D019 Ir₃Mo, beryllium-for-iridium substitution, 1 in 18 by DFT-r2SCAN → ΔE_sub 0.55 eV
PdTe (R3m), (11-20) surface, 16.6 Å film by vdW-DF-cx → electronic density of states near the Fermi level (within about 0.2 eV) 0.399 states/eV per atom